DFT results

Q: What does r2SCAN meta-GGA give for MgHfIr2 (No. 225) (in the unit cell of MgTiIr2)?
A: The mean nearest-neighbor separation is 2.666 Å and the average nearest-neighbor distance at the 8-coordinate Hf site is 2.666 Å.